V₂AlC (P6₃/mmc, no. 194), vacancy-mediated Cr diffusion, on Al's site, paired with a vacancy of Al | optB86b-vdW on r2SCAN geometries (remark: the same calculation in r2SCAN missed its lab check; diffusion in real samples may be far faster) | Ea for diffusion, equilibrium cv, vs. bulk Al 3.91 eV
reaction Ni(iPr-dad)2* → Ni(iPr-dad)* + iPr-dad* on Ni/Si-terminated NiSi(111) precovered with 7.8 Ni per nm², 1.54 nm² cell, iPr-dad: 1,4-diisopropyl-1,4-diazabutadiene | RPBE//rev-vdW-DF2 (remark: DFT didn't follow the whole path) | activation energy from the adsorbed reactant 1.27 eV | ETS relative to the gas-phase reactant 1.05 eV
decomposition of adsorbed Al(CH₃)₃ to adsorbed Al(CH₃)₂ and CH₃ over Al/Ni-terminated NiAl(110) with 22.4 preadsorbed nickel atoms per square nanometer, 0.94 nm² cell | optB88-vdW//rev-vdW-DF2 (remark: the same calculation in rev-vdW-DF2 missed its lab check on clean surfaces' barriers; an adsorbed state may be short-lived; the surface itself rearranges; the program warned about an electronic state; the layer rearranges into a lower form than its reference) | reverse activation barrier from the separately adsorbed products 0.42 eV
monoclinic HfO₂ (P2₁/c, no. 14), Nb–N complex (Nb_Hf–Nᵢ), charge -1, spin 1/2, about C1 symmetry, nucleus: Nb with 7 O at 2.00 to 2.33 Å and 1 N at 2.10 Å, part of the defect and with the most spin | HSE06 (remark: not checked against measurements; this charge is never the stable one) | ⁹³Nb NQCC 69.0 MHz | electric field gradient asymmetry parameter 0.89